At the DFT (PBEsol) level, a neutral Oᵢ center in PdTe₂O₅ in #15 (32-atom supercell) (remark: doubtful: it relaxed to a cell whose proportions differ from the given one's by over 8%) shows a calculated widest band gap in the vicinity of the Fermi level of 0.564 eV and a calculated gap between the highest occupied and lowest unoccupied levels of 0.564 eV.